r2SCAN+SOC predicts that La3Sb5O12 [I-43m, cubic] has a bandgap (r2SCAN, SOC included) of 3.63 eV. r2SCAN+rVV10 predicts that Tl3CaPu2Te6 [C2/m, monoclinic] has a calculated energy gap of 0.00 eV.